r2SCAN+rVV10 gives stannite copper cadmium germanium selenide a shear modulus μ of 24 GPa and a Young's modulus (Y) of 65 GPa.
DFT-r2SCAN gives Sr32V7WN32 (P1, No. 1) an average volume per atom of 19 Å^3/atom.